First-principles data

Crystal & Symmetry & System & Method & Remark & Result \\
\hline
P-4m2 phase of Si$_3$Ge in which aluminum substitutes for 12.5% of the germanium atoms (1.5×10²¹ dopants per cm³) & - & atomically ordered alloy, neutral dopants on a regular lattice, r2SCAN cell of the dopant-free crystal & DFT (r2SCAN) & not checked against measurements & mean stress-free linear lattice strain 0.158 %; strain along the c axis if the cell were allowed to relax 0.251 %; in-plane lattice strain (⊥ c) on relaxing the cell 0.112 %; linear lattice dilation per unit dopant density 1.05 Å3; calculated shift in band-gap energy when only the dopants' lattice strain is included 0.004 eV \\
amorphous indium-zinc oxide (1:5 In:Zn) & - & O atom (bonded to 1 In and 3 Zn at 1.92 to 2.10 Å), defect-free, melt-quenched sample 2 & LAK on r2SCAN geometries & such values missed their lab check; a learned potential made the glass & C_Q (e²qQ/h) of ¹⁷O -1.50 MHz \\
bare WC(0001), ending in W & - & reaction MoCl5 → MoCl4* + Cl* at a full inhibitor layer of aniline (bound by aniline → C6H6N* + ½ H2; 3.4 per nm²), cell footprint 0.88 nm², gas pressure set to 10 Pa & transition-state theory on r2SCAN+rVV10 & not checked against measurements; each molecule is taken to wait as the bound ion; from a constrained structure, not a true saddle; other bonds change too; the top may be a constrained point on the way into the layer; with estimated vibrations & log10 of the backward rate constant (s⁻¹) at 400 °C -8.9 \\
reaction MoH2Cp2* → MoHCp2* + H* on Mo(110) precovered with 11.4 O per nm² & - & 1.75 nm² of surface per periodic cell & RPBE//rev-vdW-DF2 & the layer has a lower arrangement that the search missed; the barrier may be far too high, as the path may not begin at the reactant's lowest pose; the layer rearranges into a higher form than its reference, and a lower one may exist; a lower path, on which other bonds change too, may exist; it binds differently on the clean surface & coverage-induced shift of the transition-state energy from its clean-surface value, both relative to the gas phase 4.82 eV \\
aluminum on gallium's site with extra fluorine near the interface of amorphous SiO$_2$ on amorphous InGaZnO$_4$, model 2 & - & distance from interface 1 into the amorphous InGaZnO$_4$: 6.4 Å & TASK & one site in one model; a metastable level in HSE06; the glass itself may hold the carrier; the passivant doesn't stay bonded at the defect; the same calculation in HSE06 missed its lab check & (0/-1) charge transition level above the VBM of amorphous InGaZnO$_4$ 0.01 eV \\
GaN & - & F-vacancy pair ($\mathrm{F_{i}}$–$\mathrm{V_{Ga}}$), charge -1, spin 1/2, about C1 symmetry, nucleus: F with 1 N at 1.44 Å, part of the defect, 2.51 Å from the atom with the most spin & PBEsol on HSE06 geometries & in a test radical the isotropic part was over 25% off the all-electron value & isotropic part of the fluorine-19 hyperfine coupling -59.7 MHz; b(¹⁹F) in A∥ = a + 2b 61.7 MHz \\
hydrogenated amorphous carbon (a-C:H, 36 at.% H, C$_{96}$H$_{54}$ cell) & - & one HCl molecule & transition-state theory on r2SCAN on r2SCAN+rVV10 geometries & not checked against measurements; the glass is a bond-switching model; for the intact gas, which may also react with the glass; uncertain by an order of magnitude or more; a real film may be far more permeable; in some cells a lower path may be missing & log10 permeability in mol/(m s Pa) at 200 °C (dilute-gas limit, median of 5 cells) -42.8; log10 permeability in mol/(m s Pa) at 400 °C (dilute-gas limit, median of 5 cells) -34.5 \\
gaseous SnMeEt⁻ & - & doublet, anion of: ethyl(methyl)tin & ωB97X-D3(BJ) & - & zero-point energy E$_{ZP}$ 2.678 eV \\
the gas-phase dissociation Hf(tBu)Cl3 → Hf(tBu)Cl2 + Cl & - & - & B2GP-PLYP-D3(BJ)//ωB97X-D3(BJ) & not checked against measurements & BDE(0 K) 5.48 eV \\
W in place of one Si atom 4.5 Å below the Mo/Si-terminated tetragonal MoSi2(110) surface & - & - & rev-vdW-DF2 & - & W height above the topmost atoms of the clean surface -4.30 Å; off-centre displacement of the tungsten atom 0.25 Å; distance between W and the closest Mo atom 2.52 Å; distance between W and the closest Si atom 2.58 Å; net Bader charge of W 0.29 e; largest host-lattice atomic displacement u$_{max}$ 0.16 Å \\
gas-phase dissociative electron attachment e⁻ + SnCl4(NMe3) → SnCl3(NMe3) + Cl⁻ & - & - & B2GP-PLYP-D3(BJ)//ωB97X-D3(BJ) & not checked against measurements & 0 K thermochemical threshold energy -0.23 eV \\
amorphous In-Ga-Zn oxide (In:Ga:Zn = 4:2:3) & - & In atom (bonded to 6 O at 2.09 to 2.26 Å), defect-free, quenched sample 1 & HSE06 on r2SCAN geometries & such values missed their lab check, which had only other elements; a learned potential made the glass & C_Q(¹¹⁵In) -70 MHz \\
t-ZrO$_2$ (110) slab in vacuum (P42/nmc, 3 cation layers) & - & indices in the a, b, c = 3.6, 3.6, 5.2 Å setting, adsorbate-free & LDA on r2SCAN+rVV10 geometries & not checked against measurements & parent bulk phase energy with the monoclinic (P21/c) bulk set to zero 54.7 meV per cation \\
zinc blende BP & F$\bar{4}$3m & N substituting for P (NP), defect conc. 1E20/cm³, charge 0 & r2SCAN + T-matrix and Boltzmann transport & this method missed its lab check & ⟨τ$_{ph}$-def⁻¹⟩ at 1.5 THz 0.012 ns⁻¹; ⟨τ$_{ph}$-def⁻¹⟩ at 2 THz 0.038 ns⁻¹; ⟨τ$_{ph}$-def⁻¹⟩ at 3 THz 0.19 ns⁻¹; ⟨τ$_{ph}$-def⁻¹⟩ at 4 THz 0.57 ns⁻¹; ⟨τ$_{ph}$-def⁻¹⟩ at 6 THz 3.7 ns⁻¹; ⟨τ$_{ph}$-def⁻¹⟩ at 8 THz 23 ns⁻¹ \\
orthorhombic Pt$_3$Si & Pnma & relaxed using the r2SCAN functional, c the shortest axis and b the longest & PBEsol + Boltzmann transport with a constant relaxation time & the same calculation in r2SCAN missed its lab check on Hall coefficients for a constant mean free path; a component's sign depends on the scattering that is assumed & ordinary R$_H$ at 295 K (H ∥ a, low-field limit, negative if electron-like) 9.40 ×10⁻¹⁰ m³/C; ordinary Hall coefficient for B ∥ b and ω$_{cτ}$ ≪ 1 at 295 K (R$_H$ < 0 for electrons) 2.58 ×10⁻¹⁰ m³/C; ordinary weak-field Hall coefficient at 295 K with the field along the c axis (negative for electron-like carriers) 11.0 ×10⁻¹⁰ m³/C; direction-averaged ordinary low-field Hall coefficient R$_H$ at 295 K (negative for electrons) 7.66 ×10⁻¹⁰ m³/C \\
amorphous indium gallium zinc oxide with an atomic ratio of In:Ga:Zn = 3:2:1 & - & O atom (bonded to 1 In and 2 Ga at 1.84 to 2.13 Å), defect-free, melt-quenched sample 2 & DFT (r2SCAN) & such values missed their lab check; a learned potential made the glass & C_Q (e²qQ/h) of ¹⁷O -4.62 MHz; EFG asymmetry parameter η 0.85 \\